compound  system  method  remark  reaction energy referenced to isolated reactants, with the products fully separated [eV]
near-interfacial Si DB (back bonds to two Si and one O) in the HfO2/SiO2/Si(001) structure with a nitrided SiO2 layer  0.4 Å into the Si from interface 1, the upper (001) face of Si against SiO2, total charge 0, reaction: Si• + H2 → Si-H + H  r²SCAN  one path at one site in one model; the same calculation in HSE06 missed its lab check  1.02